Calculated properties

## monoclinic Cu5Si3 (P2_1/m, no. 11)
DFT (r2SCAN) results
volume: 13 Å³/atom